DFT results

Q: What does r2SCAN meta-GGA give for IrCo$_{2}$ (space group P$\bar{3}$m1, no. 164) ([0001] axis strained uniaxially by +1.2%) (remark: not the ground state)?
A: The net moment is 1.44 μB/atom.

Q: What does r2SCAN meta-GGA give for InGaSeTe (space group Ima2, no. 46)?
A: The calculated band gap is 0.00 eV.

Q: What does DFT (PBEsol) give for anti-K2NiF4-type Ca$_{4}$Bi$_{2}$O?
A: The lowest optical phonon at the zone centre (negative if imaginary) is 59.82 cm⁻¹.

In the lab, Cu2In (P63/mmc) shows a formation enthalpy of -24 kJ/mol (η).
Q: What does WC give for η-Cu$_{2}$In (space group P6$_{3}$/mmc, no. 194)?
A: The energy of formation is 0.10 eV/atom.

Task: estimate the DFT (PBEsol) result for Zn$_{2}$STe (space group P3m1, no. 156).
Answer: lowest optical phonon at the zone centre (negative if imaginary) 52.11 cm⁻¹

Q: What does DFT (PBEsol) give for wurtz-stannite Li$_{2}$CdSnS$_{4}$ (+1.5% isotropic strain within the (010) plane)?
A: The hole mass (harmonic mean over directions) is 0.652 m_e.

Q: What does SevenNet-0 (machine-learned potential) give for AgCu$_{5}$Sn$_{2}$ (space group Pm, no. 6) ([001] axis strained uniaxially by +0.8%)?
A: The volume is 15.4 Å³/atom.

Task: estimate the vdW-DF-cx result for B2 CoAl (space group Pm-3m).
Answer: density of states within about 0.2 eV of the Fermi level 0.439 states/eV per atom and largest spin moment on one atom 0.000 μB

Q: What does PBEsol+D3 give for MgZn$_{2}$Te$_{3}$ (space group P3m1, no. 156)?
A: The mean electron mass is 0.10 m_e.

Q: What does r2SCAN meta-GGA give for a sheet of Mo2VS4Se2 (remark: doubtful: it includes the strain energy of another functional's geometry)?
A: The energy of formation is -0.88 eV/atom.

Task: estimate the DFT (PBEsol) result for L12-ordered AgAu$_{3}$ (+1% isotropic strain within the (001) plane).
Answer: density of states within about 0.2 eV of the Fermi level 0.259 states/eV per atom, mean Fermi velocity 10.02 10⁵ m/s, energy relative to the unstrained cell 1.316 meV/atom and mean in-plane stress, positive in tension 1.152 GPa

Task: estimate the DFT (PBEsol) result for CoNiB2 (space group Amm2) (-1.5% biaxial strain in the (001) plane) (remark: doubtful).
Answer: strain normal to the (001) plane 1.274 %